Calculations on CuFeSiO4 (space group Imma) with r2SCAN+U (remark: the magnetic order is undecided) yield a maximum local magnetic moment of 3.45 μB, a magnetisation μ$_{0M}$ of 0.00 T and an E(lowest non-FM order) − E(FM) of -1 meV per magnetic atom.
With DFT (PBE), we obtain for thallous bromide (TlBr) (space group #216) a total magnetic moment per atom of 0.00 μ_B/atom.
With r2SCAN+U, we obtain for LiMnO$_4$V (space group #74) a total magnetic moment per atom of 0.00 μ_B/atom.
With DFT (r2SCAN), we obtain for BaK$_3$Ra$_2$Sb$_3$ (space group #44) a total magnetic moment per atom of 0.00 μ_B/atom.
Calculations on CuIrO$_4$ (space group #65) with DFT (r2SCAN) yield a V/N of 10.2 A^3/atom.
With RPBE, we obtain for Ir$_{15}$Mo$_4$U (space group #166) (compare: mixture) a V$_0$ (RPBE) of 15.23 A^3/atom and an energy of formation E$_f$ at the RPBE level of -0.364 eV per atom.
With hybrid DFT (HSE06), we obtain for BiCaNa (space group #216) a calculated minimum direct energy gap of 1.56 eV.
Calculations on K3NaS2 (space group P42/mcm) with HSEsol yield an enthalpy of formation of -1.14 eV per atom.
Calculations on InPbTi$_6$ (space group #225) (spin polarisation off) with DFT (r2SCAN) yield a bulk modulus of 114 GPa.
With DFT (r2SCAN), we obtain for manganese tetraboride (MnB$_4$) (space group #14) (spin polarisation off) an enthalpy of formation of -0.23 eV per atom.
Calculations on As$_3$CsNa$_2$Zn$_3$ (space group #193) with hybrid DFT (HSE06) yield a calculated minimum direct energy gap of 0.94 eV.
Calculations on Nd3NiPd2Sn3 (space group P-62m) with DFT (PBE) yield a density of 8.59 g/cc, an energy relative to the most stable decomposition products of -15 meV/atom and a Fermi-level density of states of 0.34 per eV per atom.
Calculations on ferrous niobate (FeNb$_2$O$_6$) (space group #1) with r2SCAN+U yield a maximum local magnetic moment of 3.45 μB, a magnetisation μ$_{0M}$ of 0.00 T and an E(lowest non-FM order) − E(FM) of -1 meV per magnetic atom. As measured, FeNb2O6 (Pbcn) has an ordered moment of 3.87 μB (for Fe, 4.2 K).
With HSEsol, we obtain for InAlSnCl6 (space group Pna21) a V/N of 34.1 A^3/atom.
With DFT (r2SCAN), we obtain for Ni2Si (space group I4/mmm) an enthalpy of formation of -0.38 eV per atom. In the lab, Ni2Si (anti-PbCl2 type, low-temperature form, Pnma) shows a formation enthalpy of -132 kJ/mol (298 K).
Calculations on Rb2Fe3Si2O9 (space group P-3m1) with DFT (r2SCAN) (remark: the magnetic order is undecided) yield a total magnetic moment per atom of 0.00 μ_B/atom.
With DFT (r2SCAN), we obtain for ThPt2Si2 (space group P4/nmm) a V/N of 17.9 A^3/atom.
With hybrid DFT (HSE06), we obtain for Cl$_6$ReV (space group #149) an enthalpy of formation of -1.22 eV per atom.
With r2SCAN+rVV10, we obtain for Ba$_2$BiN$_2$Rh (space group #123) a V/N of 26.3 A^3/atom.
With DFT (r2SCAN), we obtain for NaVO(PO4) (space group Cmme) an enthalpy of formation of -2.52 eV per atom.
With DFT (r2SCAN), we obtain for AgF$_6$Re (space group #148) an enthalpy of formation of -2.08 eV per atom.
Calculations on CsRbCrO₄ (space group No. 12) with hybrid DFT (HSE06) yield a calculated minimum direct energy gap of 4.61 eV.
Calculations on Ir$_5$ScZn$_4$ (space group #12) with DFT (r2SCAN) yield a total magnetic moment per atom of 0.00 μ_B/atom.
With DFT (r2SCAN), we obtain for orthorhombic erbium cobaltate (remark: 4f moments left out) a total magnetic moment per atom of 0.00 μ_B/atom.
Calculations on AuLaO (space group #129) with r2SCAN+rVV10 yield a V/N of 20.3 A^3/atom.
With r2SCAN+rVV10, we obtain for CsO$_2$Tl (space group #166) a calculated E$_{gap}$ of 1.42 eV.
Calculations on F$_7$RbSb$_2$ (space group #12) with DFT (r2SCAN) yield a density of 4.34 g/cc and a cohesive energy per atom of 3.80 eV per atom. Measurements on F7RbSb2 (monoclinic, P21/c) find a density of 4.328 g/cm³.
Calculations on K2C7N10 (space group P1) with r2SCAN+rVV10 yield a V/N of 12.2 A^3/atom.
With DFT (PBE), we obtain for Br$_7$I$_3$Pb$_7$S$_2$ (space group #6) a density of 5.85 g/cc, an energy relative to the most stable decomposition products of 37 meV/atom and a cohesive energy per atom of 2.88 eV per atom.
Calculations on Ba$_3$F$_9$Li$_2$Na (space group #194) (compare: mixture) with RPBE against the same mixture yield a ΔE$_{RPBE}$ vs. competing-phase mixture of 57 meV/atom.
With hybrid DFT (HSE06), we obtain for BF$_4$Hg (space group #5) a calculated minimum direct energy gap of 4.29 eV.
Calculations on GaMnNiRu (space group #216) with r2SCAN+rVV10 yield a V/N of 12.6 A^3/atom.